Simulation summary

formula & system & theory & remark & result \\
\hline
the reaction Mo(PhMe)2* → Mo(cyclo[C(CH2)CHCHCHCHCH])(PhMe)* + H* on Mo(110) precovered with 9.1 O per nm² & 1.75 nm² cell & optB88-vdW//rev-vdW-DF2 & the same calculation in rev-vdW-DF2 missed its lab check on clean surfaces' barriers; the barrier may be too high, as the path starts above the reactants' lowest state; the layer rearranges into a higher form than its reference, and a lower one may exist & reverse activation barrier from the separately adsorbed products 2.67 eV \\
reaction SiH3Cl* → SiH3* + Cl* on Si-terminated PtSi(011) (axes b < a < c) precovered with 3.8 CH2CHCH2 per nm² & 1.58 nm² surface supercell & RPBE//rev-vdW-DF2 & the barrier may be too high, as the path starts above the reactants' lowest state & reverse activation barrier from the separately adsorbed products 2.25 eV; transition-state energy referenced to the vapour-phase reactant 1.72 eV; ΔETS relative to the clean surface (gas-phase reference for both) 0.83 eV \\